DFT results

rhombohedral MnS (space group #166), N at the S position (NS), 1 in 14
functional: SevenNet-l3i5 (machine-learned potential)
substitution energy: 1.6 eV

tetragonal CaMnAsBi (space group #119), Fe at the Mn position (FeMn), under +3% of biaxial strain in the (001) plane (on the ordered crystal's own axes), 1 in 10
functional: PET-OMat-S (machine-learned potential)
substitution energy: 0.2 eV

rhombohedral ordered W0.5Mo0.5B2 (space group #160), N at the B position (NB) (site 2 of 4), 1 in 16
functional: PBEsol
remark: doubtful: it includes the strain energy of another functional's geometry
substitution energy: 2.1 eV

chalcopyrite CuGaSe2, Hg at the Cu position (HgCu), 1 in 8
functional: PBEsol
substitution energy: 1.3 eV

rhombohedral ScInAl2O6 (space group #146), Sn at the Al position (SnAl) (site 1 of 2), 1 in 8
functional: r²SCAN
remark: doubtful: it includes the strain energy of another functional's geometry
substitution energy: 6.4 eV

LiRhO2 (space group I41/amd), Zn substituting for Li, 1 in 8
functional: PBE
substitution energy: 2.9 eV

trigonal ordered Ge0.75Si0.25 (space group #156), C at the Si position (CSi) (site 1 of 2), 1 in 8
functional: PBEsol
remark: doubtful: it includes the strain energy of another functional's geometry
substitution energy: 2.4 eV

monoclinic ordered MgS0.5Te0.5 (space group #8), Bi at the Te position (BiTe), under +2.4% of biaxial strain in the (11-20) plane (on the ordered crystal's own axes), 1 in 8
functional: PBE
substitution energy: 2.4 eV